DFT results

Q: What does PBEsol give for the band of the O-H stretch of OH bonded to Si (one mode per cell) at the reacting site after the step O-H* + SiH2I2 → O-SiH2I* + HI on α-cristobalite SiO₂(101) slab bearing 4.9 single silanols (≡Si-OH) per square nanometer of surface (cell area 1.6 nm²) (remark: the product may have lower forms)?
A: The bond length averaged over the stretching bonds is 0.970 Å.